DFT results

## the reaction RhCl(PF3)2* → RhCl(PF3)* + PF3* on Rh(211) precovered with 7.9 NH per nm², 1.78 nm² cell
harmonic transition-state theory on optB88-vdW//rev-vdW-DF2 results
remark: the same calculation in rev-vdW-DF2 missed its lab check on clean surfaces' barriers; the saddle has no imaginary mode on a rigid slab; may be too fast, as any rise to the separated fragments isn't counted
decadic logarithm of the reactive sticking coefficient at 300 °C in the absence of blocking by the layer: 0.0

## H$_{2}$O* → OH* + H* on Ru(10$\bar{1}$5) with 1.2 2,4-dimethylpentadienyl ligands per nm² preadsorbed, 1.69 nm² cell, dmpd: 2,4-dimethylpentadienyl
harmonic transition-state theory on r2SCAN+rVV10//rev-vdW-DF2 results
remark: the same calculation in rev-vdW-DF2 missed its lab check on clean surfaces' barriers; any barrier to entering the layer is left out
decadic logarithm of the reactive sticking coefficient at 300 °C in the absence of blocking by the layer: 0.0

## reaction IrCp(CO)2* → Ir(cyclo[CCHCHCHCH])(CO)2* + H* on Ir(211) precovered with 7.7 CO per nm², 1.82 nm² of surface per periodic cell
harmonic transition-state theory on optB88-vdW//rev-vdW-DF2 results
remark: the same calculation in rev-vdW-DF2 missed its lab check on clean surfaces' barriers; may be too fast, as any rise to the separated fragments isn't counted
decadic logarithm of the reactive sticking coefficient at 300 °C in the absence of blocking by the layer: 0.0

## *SiH$_{3}$CH$_{3}$ decomposition to *CH$_{3}$ + *SiH$_{3}$ over the Si-terminated (111) facet of NiSi$_{2}$ already covered by 9.5 Cl adatoms per nm², 1.15 nm² of surface per periodic cell
harmonic transition-state theory on r2SCAN+rVV10//rev-vdW-DF2 results
remark: the same calculation in rev-vdW-DF2 missed its lab check on clean surfaces' barriers; the barrier may be too high, as the path starts above the reactants' lowest state; the surface itself rearranges; the layer rearranges into a higher form than its reference, and a lower one may exist
decadic logarithm of the reactive sticking coefficient at 300 °C in the absence of blocking by the layer: -31.4

## reaction MoHCp(CO)3* → MoCp(CO)3* + H* on Mo(110) precovered with 11.4 O per nm², 1.75 nm² of surface per periodic cell
harmonic transition-state theory on r2SCAN+rVV10//rev-vdW-DF2 results
remark: the same calculation in rev-vdW-DF2 missed its lab check on clean surfaces' barriers; the layer has a lower arrangement that the search missed; may be too fast, as any rise to the separated fragments isn't counted
decadic logarithm of the reactive sticking coefficient at 300 °C in the absence of blocking by the layer: 0.0

## reaction Ti(CH3)2Cp2* → Ti(CH2)(CH3)Cp2* + H* on Si-terminated C54-TiSi2(111) precovered with 5.5 I per nm², 1.82 nm² of surface per periodic cell
harmonic transition-state theory on r2SCAN+rVV10//rev-vdW-DF2 results
remark: the same calculation in rev-vdW-DF2 missed its lab check on clean surfaces' barriers; the layer rearranges into a higher form than its reference, and a lower one may exist; may be too fast, as any rise to the separated fragments isn't counted
decadic logarithm of the reactive sticking coefficient at 300 °C in the absence of blocking by the layer: -11.0

## Cl loss from Al(CH$_{3}$)$_{2}$Cl* to give Al(CH$_{3}$)$_{2}$* and Cl* on the Al-terminated (110) facet of Al$_{3}$Ta already carrying 15.1 F adatoms per nm², 1.4 nm² of surface per periodic cell
harmonic transition-state theory on RPBE//rev-vdW-DF2 results
remark: the layer has a lower arrangement that the search missed; the surface itself rearranges; counts from the reactant's rearranged layer; the search may have missed a lower arrangement of the layer; may include a further rebuilding of the surface; any barrier to entering the layer is left out; may be too fast, as any rise to the separated fragments isn't counted
decadic logarithm of the reactive sticking coefficient at 300 °C in the absence of blocking by the layer: 0.0

## I loss from AlI$_{3}$* to give AlI$_{2}$* and I* on the Al-terminated (110) facet of Al$_{3}$Ti already carrying 15.0 F adatoms per nm², 1.4 nm² of surface per periodic cell
harmonic transition-state theory on optB88-vdW//rev-vdW-DF2 results
remark: the same calculation in rev-vdW-DF2 missed its lab check on clean surfaces' barriers; the layer has a lower arrangement that the search missed; the surface itself rearranges; the layer rearranges into a higher form than its reference, and a lower one may exist; may include a further rebuilding of the surface; any barrier to entering the layer is left out; only an estimate, as no saddle converged; may be too fast, as any rise to the separated fragments isn't counted
decadic logarithm of the reactive sticking coefficient at 300 °C in the absence of blocking by the layer: -5.5

## the reaction Ni(dmap)2* → Ni(dmap)* + dmap* on Al/Ni-terminated NiAl(110) precovered with 1.8 dmap per nm², 1.64 nm² cell, dmap: 1-dimethylamino-2-propoxide
harmonic transition-state theory on optB88-vdW//rev-vdW-DF2 results
remark: the same calculation in rev-vdW-DF2 missed its lab check on clean surfaces' barriers; the layer rearranges into a higher form than its reference, and a lower one may exist; the search may have missed a lower arrangement of the layer; any barrier to entering the layer is left out; DFT didn't follow the whole path; may be too fast, as any rise to the separated fragments isn't counted
decadic logarithm of the reactive sticking coefficient at 300 °C in the absence of blocking by the layer: -3.7

## the reaction SiH3N(CH3)2* → N(CH3)2* + SiH3* on Si-terminated tetragonal MoSi2(112) precovered with 14.5 F per nm², 1.24 nm² cell
harmonic transition-state theory on RPBE//rev-vdW-DF2 results
remark: the layer has a lower arrangement that the search missed; the barrier may be too high, as the path starts above the reactants' lowest state; the surface itself rearranges; the layer rearranges into a higher form than its reference, and a lower one may exist; may include a further rebuilding of the surface; may be too fast, as any rise to the separated fragments isn't counted
decadic logarithm of the reactive sticking coefficient at 300 °C in the absence of blocking by the layer: -43.3

## reaction Ni(iPr-dad)2* → Ni(CH3CH(CH3)NCHCHNC(CH3)CH3)(iPr-dad)* + H* on Ni/Si-terminated NiSi(111) precovered with 1.3 N(CH3)2 per nm², 1.54 nm² cell, iPr-dad: 1,4-diisopropyl-1,4-diazabutadiene
harmonic transition-state theory on RPBE//rev-vdW-DF2 results
remark: any barrier to entering the layer is left out; may be too fast, as any rise to the separated fragments isn't counted
decadic logarithm of the reactive sticking coefficient at 300 °C in the absence of blocking by the layer: -20.3

## the reaction Co(iPr-amd)2* → Co(iPr-amd)* + iPr-amd* on Co/Si-terminated CoSi(100) precovered with 10.2 H per nm², 1.56 nm² cell, iPr-amd: N,N'-diisopropylacetamidinate
harmonic transition-state theory on r2SCAN+rVV10//rev-vdW-DF2 results
remark: the same calculation in rev-vdW-DF2 missed its lab check on clean surfaces' barriers; the energy of spin polarization is rev-vdW-DF2's; only an estimate, as no saddle converged; the slab's lower magnetic state isn't used; may be too fast, as any rise to the separated fragments isn't counted; may be bound too weakly, as this method favours another spin
decadic logarithm of the reactive sticking coefficient at 300 °C in the absence of blocking by the layer: 0.0

## H elimination from adsorbed Co(CH$_{2}$CHCH$_{2}$)(CO)$_{3}$ to adsorbed Co(CH$_{2}$CHCH)(CO)$_{3}$ on Si-terminated CoSi$_{2}$(111) already carrying 8.1 H/nm², 1.49 nm² of surface per periodic cell
harmonic transition-state theory on rev-vdW-DF2 results
remark: this method missed its lab check on clean surfaces' barriers; the layer has a lower arrangement that the search missed; the barrier may be far too high, as the path may not begin at the reactant's lowest pose; any barrier to entering the layer is left out; may be too fast, as any rise to the separated fragments isn't counted
decadic logarithm of the reactive sticking coefficient at 300 °C in the absence of blocking by the layer: -2.3

## H elimination from adsorbed RuH$_{2}$(PF$_{3}$)$_{4}$ to adsorbed RuH(PF$_{3}$)$_{4}$ on Al-terminated RuAl(100) already carrying 13.6 H/nm², 1.61 nm² of surface per periodic cell
harmonic transition-state theory on r2SCAN+rVV10//rev-vdW-DF2 results
remark: the same calculation in rev-vdW-DF2 missed its lab check on clean surfaces' barriers; any barrier to entering the layer is left out; only an estimate, as no saddle converged; may be too fast, as any rise to the separated fragments isn't counted
decadic logarithm of the reactive sticking coefficient at 300 °C in the absence of blocking by the layer: 0.0

## the reaction WF6* → WF5* + F* on Si-terminated tetragonal WSi2(112) precovered with 14.5 F per nm², 1.24 nm² cell
harmonic transition-state theory on optB88-vdW//rev-vdW-DF2 results
remark: the same calculation in rev-vdW-DF2 missed its lab check on clean surfaces' barriers; the barrier may be too high, as the path starts above the reactants' lowest state; the surface itself rearranges; counts from the reactant's rearranged layer; the top may be too high, as its layer is in a higher form than the reactant's; may include a further rebuilding of the surface; no saddle, and the path may rise further; may be too fast, as any rise to the separated fragments isn't counted
decadic logarithm of the reactive sticking coefficient at 300 °C in the absence of blocking by the layer: -9.0

## the reaction Si2Cl6* → 2 SiCl3* on Si-terminated NbSi2(10-12) precovered with 3.3 N(CH3)2 per nm², 1.53 nm² cell
harmonic transition-state theory on optB88-vdW//rev-vdW-DF2 results
remark: the same calculation in rev-vdW-DF2 missed its lab check on clean surfaces' barriers; the surface itself rearranges; the layer rearranges into a higher form than its reference, and a lower one may exist; the search may have missed a lower arrangement of the layer; a lower path, on which other bonds change too, may exist; only an estimate, as no saddle converged; may be too fast, as any rise to the separated fragments isn't counted
decadic logarithm of the reactive sticking coefficient at 300 °C in the absence of blocking by the layer: -16.3

## reaction SiH3CH3* → CH3* + SiH3* on Ru/Si-terminated CsCl-type RuSi(110) precovered with 8.2 CH3 per nm², 0.97 nm² of surface per periodic cell
harmonic transition-state theory on optB88-vdW//rev-vdW-DF2 results
remark: the same calculation in rev-vdW-DF2 missed its lab check on clean surfaces' barriers; the saddle has no imaginary mode on a rigid slab; the surface itself rearranges; the layer rearranges into a higher form than its reference, and a lower one may exist; the saddle is mainly another motion than the bond's breaking
decadic logarithm of the reactive sticking coefficient at 300 °C in the absence of blocking by the layer: -22.6

## H loss from SiH$_{3}$CH$_{3}$* to give SiH$_{2}$CH$_{3}$* and H* on the Si-terminated (10$\bar{1}$2) facet of TaSi$_{2}$ already carrying 9.2 Cl adatoms per nm², 1.53 nm² of surface per periodic cell
harmonic transition-state theory on r2SCAN+rVV10//rev-vdW-DF2 results
remark: the same calculation in rev-vdW-DF2 missed its lab check on clean surfaces' barriers; the layer has a lower arrangement that the search missed; the surface itself rearranges; the layer rearranges into a higher form than its reference, and a lower one may exist; may include a further rebuilding of the surface; the layer is metastable
decadic logarithm of the reactive sticking coefficient at 300 °C in the absence of blocking by the layer: -11.3

## reaction RhF6* → RhF5* + F* on Si-terminated MnP-type RhSi(011) (axes b < a < c) precovered with 3.8 N(CH3)2 per nm², 1.58 nm² of surface per periodic cell
harmonic transition-state theory on r2SCAN+rVV10//rev-vdW-DF2 results
remark: the same calculation in rev-vdW-DF2 missed its lab check on clean surfaces' barriers; the layer rearranges into a higher form than its reference, and a lower one may exist; any barrier to entering the layer is left out; may be too fast, as any rise to the separated fragments isn't counted
decadic logarithm of the reactive sticking coefficient at 300 °C in the absence of blocking by the layer: 0.0